Calculated properties

compound, system, functional, remark, Hf 4f7/2 BE shift from the substrate signal [eV]
"HfO2 (amorphous, 6.7 surface OH per nm²)", "surface Hf atom (bonded to 6 O, and to N of the adsorbate; 3.0 Å below the adsorbate-free surface's top heavy atom) beside reacted Hf(NMe2)4 (turned into C8H25HfN4 (with H from the slab, on Hf and O)), surface coverage 0.84 nm⁻²", PBEsol ΔSCF on r2SCAN+rVV10 geometries, "its lab check passed, but had no case like this; one small patch, and a learned potential made the glass; other products may be lower; less sure for a transition metal in a compound", 0.42